First-principles data

Task: estimate the HSE06 result for an O vacancy (charge +1; the missing O was bonded to 2 In and 1 Ga; nearest metals In at 1.6 Å, Ga at 1.9 Å, Zn at 2.5 Å, In at 2.8 Å and Ga at 3.0 Å) in low-density a-InGaZnO4 (ρ = 4.75 g/cm³) (remark: not checked against measurements; a learned potential made the glass).
Answer: relative energy referenced to the average of the two adjacent charge states (if positive, not stable at any Fermi level) 1.48 eV

Q: What does HSE06 on r2SCAN geometries give for the I2 stacking fault on (0001) in ZnO [P63mc] (under 2% tensile biaxial strain in the plane, repeated every 51 Å) (remark: not checked against measurements)?
A: The theoretical bandgap narrowing is 0.126 eV, the VBM shift relative to the perfect crystal is 0.075 eV, the conduction band minimum relative to that of the pristine bulk is -0.050 eV and the theoretical E_g without the fault is 2.545 eV.

Q: What does binary-encounter-Bethe (BEB) theory on Hartree-Fock orbitals with an ωB97M-V threshold give for gaseous IrHF2 (name: difluorohydridoiridium) (remark: not checked against measurements; Hartree-Fock's electronic state may differ from DFT's)?
A: The total ionisation cross section σ_ion for 100 eV electrons is 6.97 Å², the total ionisation cross section σ_ion for 200 eV electrons is 6.18 Å², the total ionisation cross section σ_ion for 500 eV electrons is 3.99 Å² and the total ionisation cross section σ_ion for 1000 eV electrons is 2.52 Å².

Task: estimate the ωB97M-V//ωB97X-D3(BJ) result for the gas-phase reaction WCl3Br⁻ → WCl2Br⁻ + Cl (remark: not checked against measurements).
Answer: 0 K dissociation energy 4.22 eV